baddeleyite-type hafnium(IV) oxide, Nᵢ–Nᵢ pair, charge +4, Ci symmetry, local vibrational mode: the 2nd highest of 5, shared by the defect's N and N by RPBE at r2SCAN's lattice (remark: its lab check passed, but had no case like this) → harmonic vibrational wavenumber 952 cm⁻¹
amorphous SiO₂ surface with 4.1 OH groups per nm², band of the antisymmetric N-C stretch of CH3 bonded to N (mixed with the skeletal bend at Si bonded to C, two N and O; rock of CH3 bonded to N; one mode per cell) at the reacting site after the step O-H* + SiMe2(NMe2)2 → O-SiMe(NMe2)2* + CH4, 1.5 nm² cell by r2SCAN+rVV10 (remark: such values missed their lab check in r2SCAN+rVV10; one small patch, and a learned potential made the glass; the product may have lower forms) → ω_harm 1200 cm⁻¹
β-Si₃N₄(0001) with 6.0 NH₂/nm² and 6.0 NH/nm², band of the scissor of NH2 bonded to Si (one mode per cell) at the reacting site after the step N-H* + SiMe3Cl → N-SiMe2Cl* + CH4, 1.5 nm² cell by HSE06-D3(BJ) (remark: such values missed their lab check in r2SCAN+rVV10; the product may have lower forms) → ω_harm 1545 cm⁻¹
otherwise H-covered Si(001)-2×1, band of the Ge-H stretch of GeH bonded to two Si (one mode per cell) at the reacting site after the step Cl* + H* → HCl(g) (with both atoms from the first of two neighbouring top atoms that aren't dimerised (SiH-Cl and GeH-H); each site atom also has an outer H), 2.4 nm² cell by rev-vdW-DF2 (remark: the product may have lower forms) → ω_harm 1973 cm⁻¹
gaseous WO2H⁺, singlet, cation of: hydridodioxotungsten by ωB97X-D3(BJ) → harmonic wavenumber of normal mode 1 of 6 in order of increasing frequency 403 cm⁻¹, harmonic wavenumber of normal mode 2 of 6 in order of increasing frequency 613 cm⁻¹, harmonic wavenumber of normal mode 3 of 6 in order of increasing frequency 745 cm⁻¹, harmonic wavenumber of normal mode 4 of 6 in order of increasing frequency 1089 cm⁻¹, harmonic wavenumber of normal mode 5 of 6 in order of increasing frequency 1156 cm⁻¹, harmonic wavenumber of normal mode 6 of 6 in order of increasing frequency 2141 cm⁻¹
HfZrO₄ (hafnium zirconate) in Pc, C_O center, polar orthorhombic phase, Hf and Zr in alternate (001) planes, charge +2, at a 4-fold site of O, C1 symmetry, local vibrational mode: the 2nd highest of 2, an asymmetric O-C-Zr stretch by HSE06 at r2SCAN's lattice (remark: its lab check passed, but had no case like this) → harmonic vibrational wavenumber 887 cm⁻¹
(101̄0) surface of AlN with one NH₂ group bonded to each outermost aluminum and one hydrogen atom to each outermost nitrogen, band of the rock of NH2 bonded to Al (mixed with the wag of NH2 bonded to Al; the lower in wavenumber of 2 such; 4 modes per cell) at the reacting site after the step N-H* + HfCl4 → N-HfCl3* + HCl, 0.9 nm² cell by r2SCAN+rVV10 (remark: noisy force constants; the product may have lower forms; less sure, as it couples to atoms that were held) → intensity-weighted band center in the harmonic approximation 680 cm⁻¹, harmonic frequency with H replaced by D 509 cm⁻¹
gaseous TiOCl2⁺, doublet, cation of: dichlorooxotitanium by ωB97X-D3(BJ) → harmonic wavenumber of normal mode 1 of 6 in order of increasing frequency 161 cm⁻¹, harmonic wavenumber of normal mode 2 of 6 in order of increasing frequency 186 cm⁻¹, harmonic wavenumber of normal mode 3 of 6 in order of increasing frequency 208 cm⁻¹, harmonic wavenumber of normal mode 4 of 6 in order of increasing frequency 327 cm⁻¹, harmonic wavenumber of normal mode 5 of 6 in order of increasing frequency 453 cm⁻¹, harmonic wavenumber of normal mode 6 of 6 in order of increasing frequency 1196 cm⁻¹